Computed values

TiTaRuAl5 (space group P4/mmm) was studied in LDA, where its DOS within ~0.2 eV of EF equals 0.664 states/eV per atom.

Within r2SCAN, Al₇As₅Sb₂ (space group R3m) (P = 1.5 GPa) is found to have a calculated band-gap energy of 0.75 eV.